Calculated properties

GW (G₀W₀@PBE) run on ZrSSe (P3m1) finished: computed band gap = 1.01 eV; vs experiment: ZrSSe (P-3m1): band gap = 1.46 eV (single crystal, n-type, approximate)
GGA-PBEsol run on ZnHgSSe (P3m1) (remark: doubtful: the gap is so narrow that the bands may be crossed or inverted) finished: computed band gap = 0.12 eV
GGA-PBE run on Mg₄HfSiO₈ (C2/m), at 8 GPa finished: computed band gap = 3.46 eV
HSE03 run on BiSb₃SeTe₅ (Cm), -1% biaxial strain in the (001) plane finished: computed band gap = 0.37 eV
r2SCAN+rVV10 run on RuO₄ (C2/c), at 2 GPa finished: computed band gap = 2.45 eV
DFT-LDA run on Ba2MgCl4I2 (I4/mmm) finished: computed band gap = 3.37 eV
PBE+D3(BJ) run on HfVSe₄ (P2/m), at 4 GPa finished: computed band gap = 0.00 eV
GGA-PBE run on Sr₂OF₂ (Cmmm) finished: computed band gap = 2.91 eV